Calculated properties

DFT (r2SCAN) gives Gd4S12Si3 in P21/c, No. 14 an average QTAIM atomic volume of Gd of 17.1 Å3, an average QTAIM atomic volume of Si of 5.3 Å3 and an average QTAIM atomic volume of S of 30.0 Å3.
DFT (r2SCAN) predicts that BaMg2ZnIn intermetallic in I4mm, No. 107 has an interband imaginary permittivity ε″ at 3 eV of 8.5 and an interband imaginary permittivity ε″ at 5 eV of 3.4.
DFT (r2SCAN) gives TiPt12Sn3 intermetallic in P4/mmm, No. 123 a Ti-3d N(EF) per eV per Ti atom of 0.074, a Pt-5d N(EF) per eV per Pt atom of 0.36, a Sn-5s N(EF) per eV per Sn atom of 0.001 and a Sn-5p N(EF) per eV per Sn atom of 0.086.
r2SCAN+U predicts that K2FeP2O6 in C2/m has an E(VB) − E(VB−1) in the spin channel of the valence-band maximum of 0.98 eV.
DFT (r2SCAN) predicts that TiPd intermetallic in P4/mmm, No. 123 has a bare plasma frequency ωpl of 5.36 eV, a r.m.s. Fermi speed of 4.53 ×10⁵ m/s, a ρλ of 8.08 ×10⁻¹⁶ Ω m², a minimum plasma frequency of 5.02 eV, a maximum plasma energy ħω_p of 5.99 eV and a product of bulk resistivity and mean free path (ρ0λ) along the optimal axis of 6.87 ×10⁻¹⁶ Ω m².
r2SCAN+rVV10 predicts that K2Se2S in Cmc21 has a me* of 0.51 m_e.
DFT (r2SCAN) gives Ca2IO6Os in C2/m, No. 12 a magnetic moment per atom of 0.00 μB/atom.
r2SCAN+rVV10 shifted to the HSE06 gap predicts that Fe4SeTe3 in P1, No. 1 has a calculated offset of the absorption onset above the band gap of 0.00 eV, an optical absorption edge at 10 μm⁻¹ (direct transitions only) of 1.71 eV, a linear absorption coefficient (direct transitions, 589 nm) of 22 per μm and a limiting efficiency of a 0.5-micrometre-thick solar cell based on the direct absorption spectrum of 32.0 %.
r2SCAN+rVV10 predicts that LiBaP (lithium barium phosphide) in P-6m2, No. 187 has a 5p orbital population per Ba atom (occupied states) of 6.0, a centre of gravity of the occupied Ba 5p states with respect to the top of the valence band of -13.06 eV, a 3p orbital population per P atom (occupied states) of 4.9 and a centre of gravity of the occupied P 3p states with respect to the top of the valence band of -1.11 eV.
r2SCAN+rVV10 predicts that alpha-Br2Se2 has an average QTAIM atomic volume of Se of 26.0 Å3 and an average QTAIM atomic volume of Br of 33.8 Å3.
DFT (r2SCAN) gives Hf5Mn4Rh intermetallic in P4/mmm, No. 123 a bare plasma frequency ωpl of 2.81 eV, a r.m.s. Fermi speed of 2.57 ×10⁵ m/s, a ρλ of 17.7 ×10⁻¹⁶ Ω m², a minimum plasma frequency of 1.27 eV, a maximum plasma energy ħω_p of 3.32 eV and a product of bulk resistivity and mean free path (ρ0λ) along the optimal axis of 12.7 ×10⁻¹⁶ Ω m².
r2SCAN+rVV10 gives C12H13NO4S in P-1, No. 2 a me* of 4.20 m_e.
r2SCAN shifted to the HSE06 gap predicts that KSScSe in R3m, No. 160 has a calculated offset of the absorption onset above the band gap of 0.83 eV, an optical absorption edge at 10 μm⁻¹ (direct transitions only) of 3.37 eV, a linear absorption coefficient (direct transitions, 589 nm) of 0.00 per μm and a limiting efficiency of a 0.5-micrometre-thick solar cell based on the direct absorption spectrum of 1.7 %.
r2SCAN+rVV10 predicts that CuSe3TeTl in Cmcm, No. 63 has a worst-axis resistivity scaling figure of merit ρ0 × λ of 75.9 ×10⁻¹⁶ Ω m².
DFT (r2SCAN) predicts that Ca2In3Sn4 intermetallic in C2/m, No. 12 has a stiffness matrix element C11 of 61.6 GPa, a stiffness matrix element C12 of 34.5 GPa, a stiffness matrix element C13 of 26.0 GPa, a stiffness matrix element C22 of 68.3 GPa, a stiffness matrix element C23 of 28.9 GPa and a stiffness matrix element C33 of 60.5 GPa.
DFT (r2SCAN) gives FeNi5Ir6 intermetallic in Immm, No. 71 a minimum Ni–Ir interatomic distance of 2.57 Å and a minimum Fe–Ir interatomic distance of 2.59 Å.
DFT (r2SCAN) gives GeP2Sc6Se3 in C2/m, No. 12 a calculated electronic band gap of 0.00 eV.
DFT (r2SCAN) gives Zr3AgN (zirconium silver nitride) in Cmcm, No. 63 a spectral extent of optical hyperbolicity of 0.00 eV and a mean ε2 over 800–2500 nm (interband only, no Drude term) of 29.
r2SCAN+rVV10 gives SnNbTe2 (tin niobium telluride) in P-6m2, No. 187 a 5s orbital population per Sn atom (occupied states) of 1.8, a normalized first moment of the occupied Sn 5s projected density of states about EF of -6.54 eV, a 5p orbital population per Sn atom (occupied states) of 2.2, a normalized first moment of the occupied Sn 5p projected density of states about EF of -2.57 eV, a 4d orbital population per Nb atom (occupied states) of 4.4 and a normalized first moment of the occupied Nb 4d projected density of states about EF of -2.23 eV.
r2SCAN+rVV10 gives La2YMgN (lanthanum yttrium magnesium nitride) in P4/mmm, No. 123 a spectral reflectance R(λ) at 450 nm of 50 %, a spectral reflectance R(λ) at 550 nm of 56 %, a spectral reflectance R(λ) at 633 nm of 55 % and a spectral reflectance R(λ) at 650 nm of 55 %.
r2SCAN+U+rVV10 gives KNaMoBr6 (potassium sodium molybdenum bromide) in P-31c, No. 163 a calculated electronic band gap of 0.73 eV.
DFT (r2SCAN) predicts that Y2AgAu3Zn4 in P-4m2 has a L* value of 86, a CIELAB red-green coordinate a* of 0.00, a b* value of 19 and a colour coordinate C* (CIELAB) of 19.
DFT (r2SCAN) predicts that Hf3Ir2AuAl3 intermetallic in P-62m, No. 189 has an interband imaginary permittivity ε″ at 0.5 eV of 3.5, an interband imaginary permittivity ε″ at 0.75 eV of 10, an interband imaginary permittivity ε″ at 1 eV of 17, an interband imaginary permittivity ε″ at 1.25 eV of 33, an interband imaginary permittivity ε″ at 1.5 eV of 34 and an interband imaginary permittivity ε″ at 2 eV of 27.
DFT (r2SCAN) predicts that C2SeTe3Y6 in C2/m, No. 12 has an average volume per atom of 23.9 Å³/atom.